{"formula": "Zr3Co4Ge4", "sg": "Immm", "xc": "rSCAN", "remark": "doubtful: it includes the strain energy of another functional's geometry", "formation enthalpy [eV atom⁻¹]": -0.6}
{"formula": "BaSb", "sg": "Fm-3m", "xc": "PBEsol+D3(BJ)", "density of states within about 0.2 eV of the Fermi energy [states/eV per atom]": 1.555, "average Fermi velocity [10⁵ m/s]": 3.718}
{"formula": "Ag3Ga2AlSeS5", "sg": "P1", "xc": "HSE06", "formation enthalpy [eV atom⁻¹]": -0.7}
{"formula": "MnNaCs2H6", "sg": "P-3m1", "case": "under biaxial strain of +3% in the (0001) plane", "xc": "v2-sregTM", "net magnetic moment μ [μB per atom]": 0.2}
{"formula": "C6F8O4", "sg": "P-1", "case": "pressure: 3 GPa", "xc": "HSE06+D3(BJ)", "cell volume per atom [Å³/atom]": 11}
{"formula": "C2H18ZnN2O12S2", "sg": "P-1", "case": "pressure: 1 GPa", "xc": "r²SCAN+D3(BJ)", "cell length a [Å]": 6.733, "unit cell dimension b [Å]": 6.860, "cell parameter along the c axis [Å]": 7.096, "theoretical density [g cm⁻³]": 2.188, "average nearest-neighbor distance [Å]": 1.173, "⟨d⟩ from the Zn site to its 6 NNs [Å]": 2.079}
{"formula": "C24H16", "sg": "P21", "case": "at 2 GPa", "xc": "r²SCAN+D3(BJ)", "hole effective mass mh* harmonically averaged over directions [m₀]": 2.096}
{"formula": "Sc2SeTe2", "sg": "R-3m", "xc": "rVV10", "frequency of the lowest Γ-point optical mode (negative values denote imaginary frequencies) [cm^-1]": 51.28}